2H-AuAlO2 (space group P63/mmc) by HSE06@PBE -> calculated VBM–CBM gap 1.46 eV
In3TeSeS (space group Cm, #8) by PBE+D3(BJ) -> calculated VBM–CBM gap 0.40 eV